formula; space group; method; remark; net moment [μB/atom]; measured
tetragonal KO₂; #139; AM05; -; 0.33; -
Heusler Mn2VAl; Fm-3m; DFT-PBE; -; 0.50; saturation moment per atom 0.485 μB (L21, 5 K)
IrO2; P42/mnm; MS2; -; 0.00; -
inverse spinel NiFe2O4; Imma; DFT-PBEsol; -; 0.27; NiFe2O4 (inverse spinel, Fd-3m): saturation moment per atom 0.329 μB (extrapolated to 0 K)
Sr₂CuO₂Cl₂; #139; r2SCAN+U; in its own antiferromagnetic order; 0.00; -
δ-TiH2; Fm-3m; DFT-r2SCAN; -; 0.07; -
pyrochlore Yb₂Ti₂O₇; -; RPBE; -; 0.18; -
olivine LiNiPO₄; -; B3LYP; in its own antiferromagnetic order; 0.00; -